{"compound": "substitutional Zr on the Rh site at the Σ3 (111)[1-10] symmetric tilt grain boundary of CsCl-type RhAl", "system": "lowest-energy site, one solute atom per 0.61 nm²", "method": "DFT (r2SCAN)", "distance from the Zr solute to the nearest Al atom [angstrom]": 2.83, "distance from the Zr solute to the nearest Rh atom [angstrom]": 3.10, "Voronoi volume of the Zr solute [Å³]": 17.7}